When the reaction Cl* + H* → HCl(g) (recombinative desorption) at an adatom and the nearest rest atom (Si-Cl and Si-H) on otherwise clean Si(111)-2×2 with adatoms (1.54 nm² cell) is calculated with r²SCAN+rVV10 (remark: this method missed its lab check on barriers; no saddle was found), the energy barrier is 2.68 eV.
We ran rev-vdW-DF2 on r²SCAN+rVV10 geometries on the reaction Si-O + NH3 → Si-NH2 + H-O of one molecule with one Si-O bond in SiO2 with an amorphous structure (for one 1.63 Å Si–O bond chosen for its low-energy transition state, attacked Si coordinated by 4 O, leaving O by 2 Si, Si–O–Si angle 143°) (remark: barely checked against measurements; a learned potential made the glass; other bonds change too; probably about 0.2 eV too low, to judge by coupled cluster on molecules; includes the molecule's move from another atom, where it may react more easily) and found that its E_act with respect to the molecule's most favorable state next to the bond is 0.99 eV.